MACE-MPA-0 (machine-learned potential) gives a 2D form of monoclinic indium(II) selenide (1 monolayer) (remark: doubtful: it includes the strain energy of another functional's geometry) a ΔH_f of -0.48 eV/atom.
SevenNet-0 (machine-learned potential) predicts that monoclinic Cs₃Mg₃BrCl₈ (space group Cm) has a ΔH_f of -2.00 eV/atom.
GGA-PBE gives monoclinic Hf₃Zr₃N₄ (space group Cm) (remark: doubtful: it includes the strain energy of another functional's geometry) a ΔH_f of -1.34 eV/atom.
LDA predicts that orthorhombic Ag₁₀NiPdSn₄ (space group Fmm2) has a ΔH_f of -0.04 eV/atom.